First-principles data

r2SCAN+rVV10 run on vacuum-separated ZrO₂ (110) slab containing 8 cation planes and constructed from the non-centrosymmetric orthorhombic structure (space group Pca2_1), P ∥ c, 3 HF(ads) per face, 37 Å² cell (remark: not checked against measurements) finished: spacing between cation layers 1 and 2 (counted from the surface, mean of both faces) = 1.645 Å, spacing between cation layers 2 and 3 (counted from the surface, mean of both faces) = 2.020 Å, spacing between cation layers 3 and 4 (counted from the surface, mean of both faces) = 1.637 Å, spacing between cation layers 4 and 5 (counted from the surface, mean of both faces) = 2.029 Å